Compound	System	Theory	Remark	Result
the aqueous cleavage of the Si-O bond of Si(CH3)2F-OSiH3 (a cluster model of a low-k organosilicate) by water	3 further explicit waters, in pure water, associative path	LC-ωPBE-D3(BJ)/SMD//B3LYP-D4	this method missed its lab check; the change with temperature is unreliable	log10 of the Eyring rate per bond in s⁻¹ (80 °C, in pure water) -2.4; log10 of the Eyring rate per bond in s⁻¹ (160 °C, in pure water) -1.1
the aqueous cleavage of the Sc-O bond of ScF2(H2O)-OSc(OH)2(H2O) (a cluster model of Sc2O3) by H3PO4	3 further explicit waters, etchant at 1 mol/L, a path on which the metal first binds the new group	ωB97M-V/C-PCM//B3LYP-D4	this method missed its lab check; the change with temperature is unreliable; the metal has fewer neighbors than in many solids, so may react far more easily than its film; the metal may hold too few waters; ωB97M-V's barriers on metals are below measured ones; forms with a further bridge, which can be much lower, were left out	log10 of the Eyring rate per bond in s⁻¹ (80 °C, 1 mol/L of etchant) 5.4; log10 of the Eyring rate per bond in s⁻¹ (160 °C, 1 mol/L of etchant) 6.6
the aqueous oxidation of the Ge-Si bond of GeH2(OH)-SiH3 (a cluster model of SiGe) by H2O2 with HCl	3 further explicit waters, etchant at 1 mol/L, its parts already together, multistep oxidation	r2SCAN-D4/SMD//B3LYP-D4	this method missed its lab check; the change with temperature is unreliable; ωB97M-V's barriers for Ge and SiGe are far above those from measured etch rates	log10 of the Eyring rate per bond in s⁻¹ (80 °C, 1 mol/L of preassociated etchant) 0.5
wet-etch step cleaving the Ge-H bond of Ge(GeH3)3-H (Ge cluster model) with HF2⁻ and NH4⁺ in water	extra explicit H2O: 3, etchant: 1 mol/L, preassociated, pathway: direct, no adduct	LC-ωPBE-D3(BJ)/SMD//B3LYP-D4	this method missed its lab check; the change with temperature is unreliable; ωB97M-V's barriers for Ge and SiGe are far above those from measured etch rates	log10 of the Eyring rate per bond in s⁻¹ (80 °C, 1 mol/L of preassociated etchant) -8.6
acid hydrolysis of the Sn–O bond in the SnO2 cluster model Sn(OH)3-OSn(OH)3 by aqueous H3O⁺	4 extra explicit H2O, [etchant] = 1 M, hydrolysis pathway	PBE0-D3(BJ)/SMD//B3LYP-D4	this method missed its lab check; the metal has fewer neighbors than in many solids, so may react far more easily than its film; the metal may hold too few waters; ωB97M-V's barriers on metals are below measured ones; forms with a further bridge, which can be much lower, were left out	log10 of the Eyring rate per bond in s⁻¹ (25 °C, 1 mol/L of etchant) 5.3
Si(OH)3-NHSi(OH)3 + 2 HF reaction in water (Si–N cleavage, silicon nitride cluster model)	1 M pre-complexed etchant, +3 explicit H2O, associative route	LC-ωPBE-D3(BJ)/SMD//B3LYP-D4	this method missed its lab check; the change with temperature is unreliable; ωB97M-V's Si-N barriers are far below those from measured etch rates	log10 of the Eyring rate per bond in s⁻¹ (80 °C, 1 mol/L of preassociated etchant) 5.5
aqueous cleavage of the Si-H bond of SiH(NH2)2-H (a cluster model of hydrogen-rich nitride or polysilazane) by HF	explicit solvation by 3 further H2O, 1 mol dm⁻³ etchant, by an associative mechanism	PBE0-D3(BJ)/SMD//B3LYP-D4	this method missed its lab check; the change with temperature is unreliable; probably overstates the barrier, as another protonated group would leave first	log10 of the Eyring rate per bond in s⁻¹ (80 °C, 1 mol/L of etchant) 0.9
aqueous oxidation of the Si-H bond of Si-H on the dimer of a nine-atom cage cut from Si(100) and capped with H (a cluster model of silicon) by H2O2 with F⁻	microsolvated by 3 additional waters, 1 M etchant with its components preassociated, oxidation via a stepwise route	ωB97M-V/C-PCM//B3LYP-D4	this method missed its lab check; the change with temperature is unreliable	log10 of the Eyring rate per bond in s⁻¹ (80 °C, 1 mol/L of preassociated etchant) -7.3
Si–Ge bond oxidation in SiH2(GeH3)-GeH3 (SiGe model cluster) by aqueous HO2⁻	etchant 1 mol dm⁻³, 1 additional explicit solvent water, stepwise oxidation	DLPNO-CCSD(T)/CBS//B3LYP-D4 plus ωB97M-V/SMD solvation	this method missed its lab check; the change with temperature is unreliable; with so few waters the barrier may be far off; ωB97M-V's barriers for Ge and SiGe are far above those from measured etch rates	log10 of the Eyring rate per bond in s⁻¹ (80 °C, 1 mol/L of etchant) 6.1
oxidation of the Si–H bond in the SiGe cluster model Si(GeH3)3–H by H2SO5 in aqueous solution	one-step oxidation by 1 molar preassociated etchant with 3 added explicit waters	ωB97M-V/C-PCM//B3LYP-D4	this method missed its lab check; the change with temperature is unreliable; B3LYP-D4 and ωB97M-V disagree, so the saddle may be misplaced; probably too high, as this functional overestimates saddles with a long O-O bond	log10 of the Eyring rate per bond in s⁻¹ (80 °C, 1 mol/L of preassociated etchant) -11.6; log10 of the Eyring rate per bond in s⁻¹ (130 °C, 1 mol/L of preassociated etchant) -9.8
aqueous etching of the Si-Si bond of an edge Si(OH)2-Si on a ten-atom silicon cage capped with H (a cluster model of a (100) silicon face) by neutral HF with H3O⁺	1 M pre-complexed etchant, +3 explicit H2O, associative route	PBE0-D3(BJ)/SMD//B3LYP-D4	this method missed its lab check; the change with temperature is unreliable; a lower path may exist	log10 of the Eyring rate per bond in s⁻¹ (80 °C, 1 mol/L of preassociated etchant) -1.7
cleavage of the Ga–N bond by H2SO4 in water for the Ga(OH)2(H2O)-NHGa(OH)2(H2O) cluster model of GaN	1 M pre-complexed etchant, +3 explicit H2O, new metal-ligand bond forms first	ωB97M-V/C-PCM//B3LYP-D4	this method missed its lab check; the change with temperature is unreliable; the metal has fewer neighbors than in many solids, so may react far more easily than its film; the metal may hold too few waters; ωB97M-V's barriers on metals are below measured ones; forms with a further bridge, which can be much lower, were left out	log10 of the Eyring rate per bond in s⁻¹ (80 °C, 1 mol/L of preassociated etchant) 1.3; log10 of the Eyring rate per bond in s⁻¹ (160 °C, 1 mol/L of preassociated etchant) 3.6